Calculated properties

WC predicts that Y3CoZn2 (P4/mmm) (P = 3 GPa) has a spin polarization P close to the Fermi level of -10.77 % and a max. atomic spin moment ms of 0.698 μB.
PBEsol gives Fe2Co4Pd (R3m) a spin polarization P close to the Fermi level of -58.55 % and a max. atomic spin moment ms of 2.466 μB.
BEEF-vdW gives Mn4AuSn5 (P4/mmm) a spin polarization P close to the Fermi level of -27.15 % and a max. atomic spin moment ms of 2.969 μB.
vdW-DF2 predicts that TiIrCoCu (F-43m) (remark: doubtful) has a spin polarization P close to the Fermi level of -39.57 %.
PBEsol predicts that Sc3CoPt2 (P4/mmm) (-0.75% biaxial strain in the (001) plane) (remark: doubtful) has a spin polarization P close to the Fermi level of 0.70 % and a max. atomic spin moment ms of 0.631 μB.
mBEEF predicts that Fe3Au8 (C2/m) (ferromagnetically ordered) has a spin polarization P close to the Fermi level of -49.56 % and a max. atomic spin moment ms of 3.386 μB.
r2SCAN gives Zr2Mo2CrC5 (R3m) (-1% uniaxial strain along [0001]) a spin polarization P close to the Fermi level of -1.91 %, a max. atomic spin moment ms of 2.189 μB, an energy difference ΔE with respect to the unstrained lattice of 1.367 meV/atom and a uniaxial stress (tension positive) of -4.039 GPa.
r2SCAN predicts that Rb2TlRuF6 (Fm-3m) has a spin polarization P close to the Fermi level of -100 % and a max. atomic spin moment ms of 0.841 μB.
PBEsol gives Ag2Cu2O3 (I4_1/amd) (P = 9 GPa) a spin polarization P close to the Fermi level of 5.17 %.
BEEF-vdW predicts that Ta2Mn4GeSi (P4/mmm) (remark: doubtful) has a spin polarization P close to the Fermi level of -63.12 %.
EV93 predicts that Fe2Pt (Fd-3m) (spin-parallel state) (remark: doubtful) has a spin polarization P close to the Fermi level of -7.06 %.
PBEsol gives Co5Al4Ge (P4/mmm) (remark: doubtful) a spin polarization P close to the Fermi level of 30.74 %.
r2SCAN predicts that Gd3S2F4 (I4/mmm) (uniaxial strain ε = +1.5% along [001]) has a spin polarization P close to the Fermi level of -91.65 % and a max. atomic spin moment ms of 6.692 μB.
vdW-DF2 gives Hf2VS2Se4 (Cm) (biaxially strained by +2% in the (001) plane, cell otherwise fixed) a spin polarization P close to the Fermi level of 82.73 % and a max. atomic spin moment ms of 1.214 μB.
PBEsol gives UMn2Ge2 (I4/mmm) a spin polarization P close to the Fermi level of 63.92 % and a max. atomic spin moment ms of 1.810 μB.
PBEsol predicts that NpCo2 (Fd-3m) (remark: doubtful) has a spin polarization P close to the Fermi level of 58.83 %.